Formula & Space group & System & experiment & Functional & Remark & Result \\
\hline
Pt5Sn & P-3m1 & - & - & PBE & - & D$_{calc}$ 18.49 g/cc; crystal binding energy relative to isolated atoms 5.36 eV/atom; density of states at the Fermi level 1.09 per eV per atom \\
BaRhSn & P6$_{3}$/mmc & - & - & r²SCAN & - & magnetic moment per atom 0.00 Bohr magnetons per atom \\
TcO(SO$_{4}$)·H$_{2}$O & C2/m & - & - & r²SCAN & - & magnetic moment per atom 0.00 Bohr magnetons per atom \\
Ca2FeAlO5 & Ima2 & - & density = 3.76 g/cm³ (brownmillerite, given as specific gravity) & r2SCAN+U & - & D$_{calc}$ 3.73 g/cc; energy above the lowest-energy combination of other phases -1 meV atom⁻¹ \\
K$_{2}$PtSb$_{2}$ & Cmmm & - & - & r²SCAN & - & magnetic moment per atom 0.00 Bohr magnetons per atom \\
Zr$_{5}$MnSn$_{3}$ & P6$_{3}$/mcm & - & - & r²SCAN & - & site magnetic moment (max.) 3.94 μ_B; magnetisation μ$_{0M}$ 0.00 T; unsigned degree of spin polarisation at E$_{F}$ 0.0 %; FM stabilisation energy against the most favourable competing order -11 meV per magnetic atom \\
Hg2SO4 & P2/c & - & - & r²SCAN & - & ε$_{elec}$ from r2SCAN 3.79 \\
LiEuAlF$_{6}$ & P2$_{1}$/c & - & - & PBE0 & - & E$_{g}$ (PBE0) 4.28 eV \\
K2PtC2 & P-3m1 & - & - & PBE & - & magnetic moment per atom 0.00 Bohr magnetons per atom \\
Sr$_{3}$Ho$_{2}$O$_{6}$ & R$\bar{3}$c & - & - & HSE06 & 4f levels left out & theoretical bandgap energy 5.10 eV \\
LiGdScAl & F$\bar{4}$3m & - & - & r²SCAN & - & D$_{calc}$ 4.36 g/cc; crystal binding energy relative to isolated atoms 3.52 eV/atom; density of states at the Fermi level 0.735 per eV per atom \\
SrCrBi & P4/nmm & - & - & r²SCAN & - & D$_{calc}$ 6.57 g/cc; energy above the lowest-energy combination of other phases 152 meV atom⁻¹; crystal binding energy relative to isolated atoms 3.05 eV/atom; density of states at the Fermi level 0.01 per eV per atom \\
AuAlS2 & I-42d & - & - & r2SCAN+rVV10 & - & E$_{form}$ -0.69 eV/atom \\
Li$_{8}$Co$_{2}$O$_{7}$ & P$\bar{3}$1m & no spin & - & r²SCAN & - & V/N 8.7 Å^3/atom \\
AgPaS$_{3}$ & Cmcm & - & - & r²SCAN & - & shear modulus 19 GPa; Young's modulus (Y) 52 GPa \\
HgIF & P4/nmm & - & - & r2SCAN+rVV10 & - & V/N 29.0 Å^3/atom \\
CaMgPb & Pnma & - & - & r²SCAN & - & D$_{calc}$ 5.42 g/cc; crystal binding energy relative to isolated atoms 2.78 eV/atom; density of states at the Fermi level 0.04 per eV per atom \\
Gd$_{2}$MgGeO$_{6}$ & P2$_{1}$/c & - & - & r²SCAN & - & shear modulus 96 GPa; Young's modulus (Y) 244 GPa \\
Nb$_{2}$IrZn$_{2}$Ga & C2/m & - & - & r²SCAN & - & E$_{form}$ -0.35 eV/atom \\
Th$_{2}$Ir$_{3}$Si$_{5}$ & Ibam & - & - & PBE & - & D$_{calc}$ 11.22 g/cc; energy above the lowest-energy combination of other phases -44 meV atom⁻¹; crystal binding energy relative to isolated atoms 6.74 eV/atom; density of states at the Fermi level 0.24 per eV per atom \\
Ba2TiMoO6 & I4/mmm, No. 139 & - & - & r2SCAN+U & - & E$_{form}$ -3.02 eV/atom \\
LiAlC & Pnma & - & - & r2SCAN+rVV10 & - & D$_{calc}$ 2.55 g/cc; energy above the lowest-energy combination of other phases -64 meV atom⁻¹; crystal binding energy relative to isolated atoms 4.59 eV/atom \\
Yb$_{2}$Be$_{2}$Al$_{2}$O$_{7}$ & R$\bar{3}$m & - & - & PBE & - & magnetic moment per atom 0.00 Bohr magnetons per atom \\
CrMnPdPt & P4mm & - & - & r²SCAN & - & theoretical bandgap energy 0.00 eV \\
Sc3MnSi6 & Cmcm & - & - & PBE & - & D$_{calc}$ 3.67 g/cc; energy above the lowest-energy combination of other phases 28 meV atom⁻¹; crystal binding energy relative to isolated atoms 4.95 eV/atom; density of states at the Fermi level 0.37 per eV per atom \\
RbGe$_{3}$NbO$_{9}$ & P$\bar{6}$c2 & - & - & r²SCAN & - & D$_{calc}$ 4.05 g/cc; energy above the lowest-energy combination of other phases 10 meV atom⁻¹; crystal binding energy relative to isolated atoms 5.32 eV/atom \\
KNaCaSn & P4/nmm & - & - & HSE06 & - & theoretical bandgap energy 1.19 eV \\
YbLuO3 & R3c & - & - & r²SCAN & - & D$_{calc}$ 9.62 g/cc; energy above the lowest-energy combination of other phases 55 meV atom⁻¹; crystal binding energy relative to isolated atoms 6.59 eV/atom \\
SrB$_{2}$C$_{2}$ & I4/mcm & no spin & - & r²SCAN & - & D$_{calc}$ 3.72 g/cc; crystal binding energy relative to isolated atoms 6.25 eV/atom \\
CaZnF$_{4}$ & I4$_{1}$/a & - & - & r2SCAN+rVV10 & - & D$_{calc}$ 4.03 g/cc; energy above the lowest-energy combination of other phases 14 meV atom⁻¹; crystal binding energy relative to isolated atoms 4.68 eV/atom \\
Y2WO6 & I-42m & - & - & PBE & - & theoretical min. direct gap 4.30 eV \\
BaTiTeO$_{6}$ & P$\bar{3}$1c & no spin & - & PBE & - & D$_{calc}$ 4.85 g/cc; crystal binding energy relative to isolated atoms 5.38 eV/atom \\